Simulation summary

Compound, Symmetry, Case, Functional, Remark, Result
GaTe (gallium(II) telluride), -, free-standing 2D crystal, PBEsol, doubtful, EA 3.85 eV
CoNiGe2, "P21, no. 4", with the lattice vectors of CoPdGe2, PBEsol, -, density of states within about 0.2 eV of the Fermi energy 0.549 states/eV per atom
SiSn, "Cm, no. 8", under biaxial strain of +0.75% in the (001) plane, PET-OMAD-S (machine-learned potential), -, total energy per atom referenced to zero strain 0.820 meV/atom; mean in-plane normal stress in the tension-positive convention 0.664 GPa
LiPbGe, "P63/mmc, no. 194", -, AM05, -, mean atomic volume 22.1 Å^3/atom